Simulation summary

DFT-r2SCAN run on an O vacancy with added 2 H near the interface of amorphous ZrO2 on amorphous Al2O3, 0.1 Å into the amorphous Al2O3 from interface 1 (remark: one site in one model; one charge is only metastable; the passivant doesn't stay bonded at the defect; includes a wider rearrangement of the stack; the same calculation in HSE06 missed its lab check) finished: (+4/+3) charge transition level above the a-ZrO2 VBM = 5.08 eV
DFT-r2SCAN run on layered hexagonal GaN co-doped with 8.33 cat% Mg and 4.17 cat% Ta, held flat, stress-free, one quasi-random Ga42Mg4Ta2N48 cell (remark: not checked against measurements) finished: ΔE relative to wurtzite = 398.4 meV per formula unit
r2SCAN with HSE06 band edges run on ordered Mg0.125Zn0.875Se (space group F-43m), magnesium-site platinum (Pt_Mg), an ordered alloy (remark: such peaks were too low in GaN) finished: free-to-bound emission peak (radiative electron capture, initial q = +1) = 1.34 eV
PBE0-D3(BJ)//ωB97X-D3(BJ) run on ligand redistribution WH(O)2Cl(g) + AlH3(g) → WH2(O)2(g) + AlH2Cl(g) (remark: not checked against measurements) finished: singlet TS enthalpy at 298 K with respect to the isolated reactants (step 1 of 2) = -90.0 kJ/mol
DFT-HSE06 run on monoclinic ZrO2 (space group P21/c), complex formed by oxygen-site fluorine and zirconium-site gallium (F_O–Ga_Zr), charge -1, spin 1/2, on the O site with 3 Zr at a mean 2.09 Å, about C1 symmetry, nucleus: O with 1 Ga at 1.92 Å and 2 Zr at 2.01 to 2.11 Å, 1.92 Å from the atom with the most spin (remark: this charge is never the stable one) finished: smallest-magnitude principal value of the ¹⁷O hyperfine tensor = -57.0 MHz, ¹⁷O A-tensor eigenvalue of intermediate magnitude = -57.4 MHz, largest-magnitude principal value of the ¹⁷O hyperfine tensor = -77.9 MHz, core-polarization contribution to the ¹⁷O isotropic hyperfine coupling constant = 4.55 MHz
r2SCAN+rVV10 run on a-Ga2O3, reaction Ga-O + NH3 → Ga-NH2 + H-O of one molecule with one Ga-O bond, at one 1.88 Å bond picked as typical, with the attacked Ga bonded to 4 O, and the leaving O to 3 Ga at angles of 123° and 136° to the bond, before the molecule comes (remark: a learned potential made the glass) finished: Bader charge on the attacked Ga atom = 1.94 e, Bader charge q(O) of the leaving atom = -1.33 e
harmonic transition-state theory on r2SCAN+rVV10//rev-vdW-DF2 run on BF* + * → B* + F* on Ir(100), with * a surface site (remark: the same calculation in rev-vdW-DF2 missed its lab check on barriers) finished: decadic logarithm of the forward rate coefficient in s⁻¹ at 200 °C = -8.2, decadic logarithm of the forward rate coefficient in s⁻¹ at 300 °C = -4.6, decadic logarithm of the forward rate coefficient in s⁻¹ at 400 °C = -2.0, log10 of the backward rate constant in site⁻¹ s⁻¹ at 300 °C and unit coverages = 5.0
r2SCAN+rVV10 run on aniline adsorbed on fluorinated MgO(111), with 13.1 bridging F per nm², coverage 1.09 per nm², intact finished: adsorption-induced deformation energy of the surface = 0.02 eV, adsorbate deformation energy = 0.00 eV, interaction energy of adsorbate and substrate frozen in their adsorbed geometries = -0.52 eV, nonlocal correlation contribution to the adsorption energy (dispersion) = -0.34 eV
DFT-r2SCAN run on diffusion of tungsten along the Σ3 (111)[1-10] symmetrical tilt grain boundary in body-centered cubic molybdenum (remark: this method missed its lab check) finished: activation energy for diffusion along [1-10] (including any defect formation energy) = 2.50 eV, activation energy for diffusion along [11-2] (including any defect formation energy) = 2.51 eV, change in diffusion activation energy from bulk to boundary (direction of lowest activation energy) = -2.21 eV, minimum Q_gb plus segregation energy, relative to lattice diffusion = -2.20 eV
harmonic transition-state theory on RPBE//rev-vdW-DF2 run on the reaction N2H4* → 2 NH2* on Rh(111) precovered with 1.9 (Cp) per nm², 1.57 nm² cell finished: decadic logarithm of the forward rate coefficient in s⁻¹ at 200 °C = 6.4, decadic logarithm of the forward rate coefficient in s⁻¹ at 300 °C = 7.4, decadic logarithm of the forward rate coefficient in s⁻¹ at 400 °C = 8.2, log10 of the backward rate constant in site⁻¹ s⁻¹ at 300 °C and unit coverages = -1.8
DFT-PBEsol run on AlN(10-10), with one NH2 on each top Al and one H on each top N, band of the N-H stretch of NH bonded to three Al (one mode per cell) at the reacting site before the step N-H* + N-Hf(NH2)3* → (N)2Hf(NH2)2* + NH3 (earlier: HfCl4 binds at N-H and loses Cl as HCl, then NH3 replaces the grafted group's Cl with NH2, releasing HCl (three times)), 0.9 nm² cell (remark: another conformer than in r2SCAN+rVV10) finished: ⟨d⟩ of the stretching bonds = 1.031 Å
r2SCAN+rVV10 on rescaled r2SCAN geometries run on Ti5Si3 (space group P63/mcm), interstitial bromine diffusion (remark: not checked against measurements) finished: activation energy for migration along [001] neglecting zero-point energy = 2.86 eV, diffusion barrier along [001] with r2SCAN zero-point correction = 2.86 eV
r2SCAN+rVV10 run on SiO2 (amorphous, ordinary density, from bond switching), reaction Si-O + HBr → Si-Br + H-O of one molecule with one Si-O bond, at one 1.62 Å bond picked for a low transition state, with the attacked Si bonded to 4 O, and the leaving O to 2 Si at an angle of 122° to the bond (remark: this method missed its lab check on reaction energies; the glass is a bond-switching model; the attacked bond doesn't fully break) finished: Δ_rE relative to the infinitely separated molecule and glass, negative if exoergic = 0.35 eV
DFT-r2SCAN run on alpha-Al2O3, complex formed by aluminum-site carbon and aluminum-site lanthanum (C_Al–La_Al), charge +2, C1 symmetry, local vibrational mode: the 3rd highest of 3, mostly of atoms other than the defect's C finished: KE(O)/KE(mode) for O at 1.29 Å from defect C (higher ratio of 2 such atoms) = 0.34, fraction of the mode's kinetic energy on one O atom 1.30 Å from the defect C atom = 0.33, fraction of the mode's kinetic energy on an O atom 1.29 Å from the defect's C (smaller fraction of 2 such atoms) = 0.32
r2SCAN+rVV10 run on F-terminated m-HfO2(-111) (18.3 F nm⁻²), reaction Hf(acac)2* + F* + Hacac(g) → Hf(acac)3* + HF(g) at a top Hf atom (originally bonded to 6 F; already out on the surface, 6.3 Å from its lattice site), in a rebuilt form of the surface, 1.31 nm² cell (remark: not checked against measurements; crowded by its periodic images; the surface has many rebuilt forms, and lower ones may exist; the surface is metastable, as it has a lower form) finished: reaction energy of the ligand's uptake = -0.06 eV
HSE06+D3(BJ)//r2SCAN+rVV10 run on a 6-atom Fe cluster on hydroxylated monoclinic HfO2(-111), with 2.3 terminal OH and 2.3 bridging OH per nm², lowest form found, unreacted with the surface (remark: the same calculation in r2SCAN+rVV10 missed its lab check; rests on an intact structure that is metastable against reacting with the surface; the program warned about an electronic state) finished: E_b/n relative to isolated adatoms (positive = attractive) = 0.62 eV, binding energy per atom relative to free atoms (positive = bound) = 2.24 eV, energy to split into supported clusters of 4 and 2 atoms = 1.59 eV
DFT-r2SCAN run on amorphous ternary oxide containing gallium and zinc in a mole ratio of 1 to 2, Ga atom (bonded to 4 O; to 5 O without the defect; 2.30 Å from the defect) at an O vacancy (charge +2; the missing O was bonded to 1 Ga and 3 Zn; nearest metals Zn at 2.1 Å, Ga at 2.3 Å, Zn at 2.5 Å, Zn at 2.7 Å and Zn at 2.9 Å) (remark: not checked against measurements; a learned potential made the glass; includes a lasting rearrangement of the glass; without the cell's charged background, about 0.2 eV higher per unit of positive charge; with the core hole its sign may differ) finished: initial-state gallium 1s core-electron binding energy minus its mean value in the film without defects = 0.78 eV, initial-state ΔBE(Ga 1s) vs. the same atom without the defect = 0.58 eV
r2SCAN+rVV10 run on clean Si(111)-(2×2) with adatoms, reaction Sb(CH3)3(g) → Sb(CH3)2* + CH3* (dissociative adsorption; Sb(CH3)2 goes to the Si rest atom and CH3 to the Si adatom) at an adatom and the nearest rest atom (bare Si and bare Si), 1.54 nm² cell finished: R(Sb-Si) in the transition-state geometry, new bond = 2.76 Å, R(C-Si) in the transition-state geometry, new bond = 2.63 Å, transition-state interatomic distance of the Sb–C bond broken in the reaction = 2.42 Å, lower bound on the imaginary vibrational wavenumber of the transition state = 256 cm^-1
HSE06 on r2SCAN+rVV10 geometries run on rock-salt MgO with 1 Ge on Mg sites and 1 Mg vacancy in a 16-formula-unit supercell, most stable of the configurations tested, unstressed I4/mmm structure (remark: not checked against measurements) finished: calculated energy gap = 6.09 eV
PBEsol on HSE06 geometries run on zinc-blende GaP, complex formed by phosphorus-site nitrogen and hydrogen at an interstitial site (N_P–H_i), charge 0, spin 1/2, about C3v symmetry, nucleus: P with 4 Ga at 2.35 to 2.36 Å, 5.81 Å from the atom with the most spin, mean of 3 alike (remark: the isotropic part lacks core polarization; in a test radical the isotropic part was over 25% off the all-electron value) finished: isotropic ³¹P hyperfine coupling constant = 64.4 MHz, dipolar ³¹P hyperfine coupling T (A∥ = A_iso + 2T) = 6.13 MHz
rev-vdW-DF2 run on formation of Mo(NH)Br* and HBr* from Mo(HBr)(NH)Br* on the Mo/N-terminated (001) facet of β-phase Mo2N finished: r(Mo···Br) of the scissile bond in the transition structure = 3.38 Å, imaginary frequency of the transition state (magnitude, rigid slab) = 46 cm^-1, net Bader charge of the adsorbate at the transition state = -0.75 e, zero-point energy contribution to the forward activation barrier = -0.03 eV
r2SCAN+rVV10 run on a-In2O3, reaction In-O + NH3 → In-NH2 + H-O of one molecule with one In-O bond, at one 2.21 Å bond picked for a low transition state, with the attacked In bonded to 5 O, and the leaving O to 4 In at angles of 86°, 94° and 146° to the bond (remark: a learned potential made the glass; other bonds change too; counted from a lower form of the glass) finished: ZPE correction to the energy of the unreacted molecule next to the bond (relative to the free gas and bare glass) = 0.17 eV, change in zero-point energy from the isolated gas molecule and empty glass to the transition state = 0.11 eV, change in zero-point energy on reaction (from the free molecule and the empty glass) = 0.12 eV
transition-state theory on PBEsol with r2SCAN+rVV10's prefactor run on Mo monomer on Al(111) with a quarter of the first-layer atoms replaced by Ru (remark: not checked against measurements; a lower route may have been missed; a lower site may have been missed; the adatom is metastable, as it's lower once it enters or rearranges the surface; the adatom is partly embedded, or the surface buckles under it; functionals disagree on its spin; the added element's arrangement is assumed; the prefactor is assumed, and may be tenfold off) finished: k_ex per path, adatom ↔ surface atom (T = 25 °C) = 7.9e+09 s⁻¹, k_ex per path, adatom ↔ surface atom (T = 100 °C) = 3.2e+10 s⁻¹, k_ex per path, adatom ↔ surface atom (T = 250 °C) = 1.6e+11 s⁻¹, k_ex per path, adatom ↔ surface atom (T = 400 °C) = 3.8e+11 s⁻¹
PBE0-D3(BJ)//ωB97X-D3(BJ) run on the gas-phase oxidative addition IrH(PF3)3 + H2O → IrH2(OH)(PF3)3 (remark: the same calculation in ωB97M-V missed its lab check on transition metals' reaction enthalpies) finished: H(products) − H(reactants) at 298 K = -15.1 kJ/mol
HSE06 on r2SCAN geometries run on amorphous ternary oxide containing indium and zinc in a mole ratio of 2 to 1, Zn atom (bonded to 4 O; 3.85 Å from the defect) at an O vacancy (charge 0; the missing O was bonded to 3 In; nearest metals In at 1.7 Å, In at 2.1 Å, In at 3.4 Å, In at 3.6 Å and In at 3.8 Å) (remark: such values missed their lab check; a learned potential made the glass; it may ionize in a larger cell) finished: ⁶⁷Zn quadrupolar coupling constant C_Q = 23.9 MHz
RPBE//rev-vdW-DF2 run on the reaction Al(CH3)3* + ZrF4* → Al(CH3)3F* + ZrF3* on Al-terminated D023-ZrAl3(110) (remark: the barrier may be too low, as DFT didn't follow the whole path) finished: activation energy relative to the separately adsorbed reactants = 1.38 eV
PBEsol ΔSCF on r2SCAN+rVV10 geometries run on bare W(110), N atom (bonded to 2 C and Si, and to W of the surface) of intact adsorbed SiMe3(NEt2), coverage 0.88 per nm² (remark: not checked against measurements) finished: core-level N 1s binding-energy shift (relative to N bonded to 2 C and Si in gaseous SiMe3(NEt2), after adding the adsorbate-free surface's work function) = 0.79 eV
LC-ωPBE-D3(BJ)/SMD//B3LYP-D4 run on cleavage of the Ta–O bond by aqueous OH⁻ in the TaO(OH)2-OTaO(OH)2 cluster model of Ta2O5, 2 further explicit waters, etchant at 1 mol/L, hydrolysis (remark: this method missed its lab check; includes the metal's uptake of water; the metal may hold too few waters; forms with a further bridge, which can be much lower, were left out) finished: Gibbs free energy of the reactant complex relative to the separated reactants at 25 °C = -119.8 kJ/mol, free energy of the product complex with respect to the isolated reactants at 25 °C = -71.9 kJ/mol
r2SCAN+rVV10 run on polar o-phase (Pca21) Hf0.5Zr0.5O2 (111) layer between two grounded Ir (111) contacts, 6 cation planes thick, ordered alloy, fcc Ir strained to fit the film, abrupt single-domain model, polarization counted from cubic fluorite, with 1/2 N added for each outermost cation at its top interface, polarized away from the top interface, at the interface that the polarization points toward (remark: not checked against measurements) finished: areal density of contacts between oxygen in the film and iridium in the electrode = 6.6 per nm², minimum O(film)–Ir(electrode) interatomic distance d_min = 2.03 Å, ⟨d⟩ of O(film)–Ir(electrode) contacts = 2.08 Å, areal density of contacts between zirconium in the film and iridium in the electrode = 15.5 per nm², minimum Zr(film)–Ir(electrode) interatomic distance d_min = 2.91 Å, ⟨d⟩ of Zr(film)–Ir(electrode) contacts = 3.34 Å
RPBE run on Ni at the coincidence-site interface formed by joining Rh(111) to Ti(0001), one solute atom per 1.00 nm², matched at 16:13 surface cells, rotated by 13.9°, Ti strained by 1.6% and 1.6% (remark: not checked against measurements; an idealized interface, with no sites tried inside the Ti; a lower structure may exist) finished: ΔE_seg for the most stable segregation site, bulk Rh substitutional reference (negative = attractive) = -0.15 eV
RPBE//r2SCAN+rVV10 run on otherwise clean (10-10)-oriented InN surface, reaction GeH4(g) + NH2* → NH(GeH3)* + H2(g) (exchange with a surface group; the two bonds swap partners) at a surface In atom, a neighbouring N bears H, 1.61 nm² cell (remark: not checked against measurements; the surface rearranged as it relaxed) finished: energy barrier measured from an intermediate = 1.00 eV, saddle-point energy relative to the separated reactants = 0.86 eV, reverse barrier height with respect to an intermediate = 0.81 eV
DFT-r2SCAN run on amorphous In-Ga-Zn oxide (In:Ga:Zn = 3:1:2), In atom (bonded to 6 O; 3.92 Å from the defect) at an O vacancy holding two H (charge 0; as two H on metals; the missing O was bonded to 2 In, 1 Ga and 1 Zn; nearest metals In at 2.0 Å, In at 2.2 Å, Ga at 2.3 Å, Zn at 2.8 Å and Ga at 3.3 Å) (remark: not checked against measurements; a learned potential made the glass; includes a lasting rearrangement of the glass; with the core hole its sign may differ) finished: initial-state indium 1s core-electron binding energy minus its mean value in the film without defects = 0.12 eV, initial-state ΔBE(In 1s) vs. the same atom without the defect = 0.12 eV